DFT results

## MgCdSSe [Pm], (010) surface, 6.2 Å film
mBEEF results
remark: doubtful: it includes the strain energy of another functional's geometry
surface energy per unit area: 0.48 J/m2

## (100)-oriented Li1 Na1 O4 Se1 surface [No. 82], 13.2 Å thick film
PBEsol results
surface energy per unit area: 0.31 J/m2